Simulation summary

According to rev-vdW-DF2, the band of the bend of SiH bonded to three Si (2 modes per cell) at the reacting site after the step H2O(g) → OH* + H* (at the two atoms of one dimer (bare Si and bare Ge)) on otherwise hydrogen-saturated 2×1 silicon (001) surface (in-plane cell area of 2.4 nm²) (remark: the product may have lower forms) has an intensity-weighted mean harmonic frequency of 594 1/cm.

According to PBEsol, the band of the symmetric Mo-O stretch of O bonded to C and two Mo (mixed with the skeletal bend at O bonded to C and two Mo; one mode per cell) at the reacting site after the step OMe* → H2C=O* + H* (earlier: OMe is adsorbed alone) on pristine Mo(110) slab (in-plane cell area of 1.1 nm²) (remark: such values missed their lab check in r2SCAN+rVV10; the product may have lower forms) has a harmonic frequency of 476 1/cm.